DFT results

| Compound | Symmetry | Case | Theory | Remark | Result |
|---|---|---|---|---|---|
| BaZn2(PO4)2 | P2_1/c, #14 | zinc vacancy, site 4e at 0.43 0.07 0.71 | r2SCAN with HSE06 band edges | - | number of unpaired spins in charge state +2 0.00; number of unpaired spins in charge state -1 1; number of unpaired spins in charge state -2 0.00 |
| hexagonal La2O3 | - | diffusion of interstitial hydrogen, q=-1 | r²SCAN | this method missed its lab check | E_mig (within the (0 0 1) plane) 1.24 eV |
| B33 ZrAl | - | (021)-oriented surface, terminated by Al over Zr | r²SCAN | - | Δz of surface Al (positive away from the slab center) -0.03 Å |
| Sb2Se3 | P21/c | (021) surface, ending in 2 Se over Sb | r2SCAN+rVV10 | - | lowest empty surface level below the bottom of the conduction band 0.46 eV; scalar surface stress ½ Tr f (positive if tensile) 0.9 N/m |